Computed values

Task: estimate the r²SCAN+rVV10 result for Fe_3/AlN(101̄0) (clean surface) (most stable configuration found, no reaction with the surface) (remark: this method missed its lab check).
Answer: binding energy per atom against isolated adatoms (positive if bound) 0.55 eV, energy to detach one atom as an isolated adatom 0.89 eV, energy per atom relative to the bulk metal 1.61 eV and binding energy per atom against free atoms (positive if bound) 3.27 eV